{"compound": "SbVTe₄", "system": "2D sheet, uniaxial strain εyy = +3%, y in-plane and ⊥ shortest lattice vector", "method": "CHGNet 0.3.0 (machine-learned potential)", "remark": "doubtful: it relaxed to a cell whose proportions differ from the given one's by over 8%", "strain-induced change in total energy [meV atom⁻¹]": 0.840, "uniaxial stress (tension positive) [N/m]": 0.206}